Simulation summary

When the (10-10) surface of Zr4CN3 (P-3m1) (13.8 Å film) is calculated with r2SCAN+D3(BJ)-ATM, the surface formation energy is 2.58 J/m2.
When the (010) face of orthorhombic In₂Ga₃AsSb₄ (Imm2) (4.4 Å film) is calculated with r2SCAN meta-GGA, the surface formation energy is 0.44 J/m2.
We ran HISS on the (100) surface of CaAg2GaS4 (I-42m) (13.6 Å film) (remark: doubtful: it includes the strain energy of another functional's geometry) and found that its surface formation energy is 0.38 J/m2.
We ran DFT (PBEsol) on the (110) surface of TiIrZnGa (F-43m) (8.6 Å film) and found that its surface formation energy is 1.72 J/m2.
When the (100) face of orthorhombic TaNiP (Pnma) (12.1 Å film) is calculated with HISS (remark: doubtful: it includes the strain energy of another functional's geometry), the surface formation energy is 2.88 J/m2.
We ran N12-SX on the (010) surface of Mg2CdSe3 (Cc) (19.0 Å film) (remark: doubtful: it includes the strain energy of another functional's geometry) and found that its surface formation energy is 0.40 J/m2.
We ran r2SCAN meta-GGA on the (10-11) face of rhombohedral Ni₂AuSn₂Sb₂ (R-3m) (7.3 Å film) and found that its surface formation energy is 0.55 J/m2.
We ran PET-MAD-S 1.6 (machine-learned potential) on the (110) face of tetragonal ordered Ta₀.₅Nb₀.₅Mo (P4/mmm) (9.0 Å film) and found that its surface formation energy is 2.78 J/m2.
When the (010) face of orthorhombic Cs₂Se (Fdd2) (19.2 Å film) is calculated with HSE06 hybrid DFT (remark: doubtful: it includes the strain energy of another functional's geometry), the surface formation energy is 0.04 J/m2.
We ran HSE06 hybrid DFT on the (11-20) face of hexagonal LuScO₃ (P6₃/mmc) (7.0 Å film) and found that its surface formation energy is 1.35 J/m2.
When the (010) surface of CsMgInAs2 (C2/m) (8.8 Å film) is calculated with vdW-DF-cx (remark: doubtful: it includes the strain energy of another functional's geometry), the surface formation energy is 0.55 J/m2.
When the (10-11) face of trigonal Li₂UN₂ (P-3m1) (10.5 Å film) is calculated with r2SCAN meta-GGA (remark: doubtful: it includes the strain energy of another functional's geometry), the surface formation energy is 0.68 J/m2.
We ran DFT-LDA on the (010) face of monoclinic K₂W₂O₇ (P2₁/c) (6.9 Å film) and found that its surface formation energy is 0.31 J/m2.
We ran r2SCAN meta-GGA on the (010) face of monoclinic LiCdInSe₃ (Cm) (6.3 Å film) and found that its surface formation energy is 0.43 J/m2.
We ran r2SCAN meta-GGA on the (110) surface of MgPtNiAl (F-43m) (12.8 Å film) and found that its surface formation energy is 1.36 J/m2.
When the (10-11) face of rhombohedral MgHfO₃ (R-3) (13.1 Å film) is calculated with WC (remark: doubtful: it includes the strain energy of another functional's geometry), the surface formation energy is 1.70 J/m2.
When the (100) surface of CaRuCuSi2 (I-4m2) (9.9 Å film) is calculated with DFT (PBEsol), the surface formation energy is 1.60 J/m2.
We ran PET-OMat-S (machine-learned potential) on the (010) face of orthorhombic ReFeP (Pnma) (7.5 Å film) and found that its surface formation energy is 2.66 J/m2.
When the (10-10) face of hexagonal Hf₃PdNi₂Al₃ (P-62m) (12.0 Å film) is calculated with PET-OMat-S (machine-learned potential), the surface formation energy is 2.03 J/m2.
We ran DFT-LDA on the (11-20) face of trigonal BaLaNi₂As₂ (P-3m1) (8.2 Å film) (remark: doubtful: it includes the strain energy of another functional's geometry) and found that its surface formation energy is 1.23 J/m2.
When the (10-10) face of hexagonal Pd₆InBi₂ (P-62m) (6.5 Å film) is calculated with MACE-MPA-0 (machine-learned potential), the surface formation energy is 0.89 J/m2.
When the (010) face of triclinic InSb₂Se (P-1) (7.0 Å film) is calculated with PET-OMat-S (machine-learned potential), the surface formation energy is 0.02 J/m2.
When the (11-20) face of trigonal TiTaW (P3m1) (6.8 Å film) is calculated with HSE06 hybrid DFT (remark: doubtful: it includes the strain energy of another functional's geometry), the surface formation energy is 2.77 J/m2.
When the (010) face of orthorhombic CaPtSi (Pnma) (4.3 Å film) is calculated with SevenNet-l3i5 (machine-learned potential), the surface formation energy is 0.67 J/m2.